According to DFT (LDA), P42/nmc Hf0.5Zr0.5O2 containing 6.25 cation% Y, 6.25 cation% Ga and compensating vacancies on 3.12% of O sites (zero pressure, one Hf14Zr14Y2Ga2O62 SQS) (remark: not checked against measurements; the cell is held, and may deform if free) has an average high-frequency dielectric constant ε_∞ of 5.22.

At the RPBE on rescaled r2SCAN geometries level, C trapped at a vacancy of Si in RuSi (space group Pm-3m) (C next to 1 Si and 4 Ru) (remark: not checked against measurements) shows an E_b of interstitial C to the vacancy (no ZPE, E_b > 0 for attraction) of 0.87 eV and an E_b(C–vacancy) for interstitial C (positive = bound, incl. r²SCAN ZPE) of 0.88 eV.